Crystal, Symmetry, Case, Theory, Remark, Result
monoclinic hafnium dioxide, P21/c, "vacant oxygen site paired with a fluorine-for-oxygen substitution, net charge -2, electron spin 1/2, host O sites with 4 bonds to Hf averaging 2.20 Å and 3 averaging 2.08 Å, symmetry close to C1", DD-PBE0 on HSE06 geometries, -, total net spin on fluorine atoms 0.00 electrons; total net spin on hafnium atoms 0.68 electrons; total net spin on oxygen atoms 0.32 electrons
ZnO (zinc(II) oxide), -, "vacant zinc site paired with a fluorine-for-oxygen substitution, defect charge +1, total spin 1, approximate point group Cs", r2SCAN on HSE06 geometries, -, total net spin on fluorine atoms 0.00 electrons; total net spin on oxygen atoms 1.82 electrons; total net spin on zinc atoms 0.18 electrons
GaN (gallium(III) nitride), -, "fluorine interstitial, charge state 0, total spin 1/2, point group approx. Cs", HSE06, this charge is never the stable one, total net spin on fluorine atoms 0.07 electrons; total net spin on gallium atoms -0.01 electrons; total net spin on nitrogen atoms 0.94 electrons
α-quartz silicon dioxide, -, "fluorine interstitial paired with a tin-for-silicon substitution, q = 0, S = 1/2, approximately C1 symmetry", r2SCAN on HSE06 geometries, "HSE06, which gave the structure, may spread the hole too far", total net spin on fluorine atoms 0.27 electrons; total net spin on oxygen atoms 0.74 electrons; total net spin on silicon atoms 0.00 electrons; total net spin on tin atoms -0.01 electrons
ordered Hf0.5Zr0.5O2, Pc, "hydrogen interstitial paired with a fluorine-for-oxygen substitution, spin-1/2 center of approximate C1 symmetry in the +1 charge state, on the O site bonded to 1 Hf and 2 Zr (mean bond length 2.11 Å), polar o-phase, Hf and Zr ordered on alternate (001) planes", HSE06, this charge is never the stable one, total net spin on fluorine atoms 0.02 electrons; total net spin on hydrogen atoms 0.00 electrons; total net spin on hafnium atoms 0.13 electrons; total net spin on oxygen atoms 0.28 electrons; total net spin on zirconium atoms 0.56 electrons